Simulation summary

compound; space group; case; theory; remark; result
C-type Dy2O3; -; point defect Cl_i; DFT (r2SCAN); this charge state isn't settled; Bader charge of the Cl atom (defect charge +3) 0.68 e
ordered In0.5Al0.5P; P-4m2, #115; point defect Cl_P; DFT (r2SCAN); -; "Bader charge of the Cl atom (defect charge +2) -0.84 e; Bader charge of the Cl atom (defect charge 0) -0.94 e"